[LAK + defect scattering theory] ScSi in Cmcm, interstitial Si (remark: not checked against measurements): average residual resistivity per at.% over crystal directions, dilute limit = 44.5 μΩ cm per at.%
[HSE06 on r²SCAN geometries] amorphous multicomponent oxide with In, Ga and Zn cations in a mole ratio of 5:1:3, O atom (bonded to 2 In and 2 Zn; 2.84 Å from the defect) at an O vacancy (charge +2; the missing O was bonded to 1 Ga and 2 Zn; nearest metals Zn at 2.4 Å, Ga at 2.5 Å, Zn at 2.7 Å, Zn at 3.0 Å and Zn at 3.4 Å) (remark: such values missed their lab check; a learned potential made the glass; includes a lasting rearrangement of the glass): C_Q (e²qQ/h) of ¹⁷O = -1.64 MHz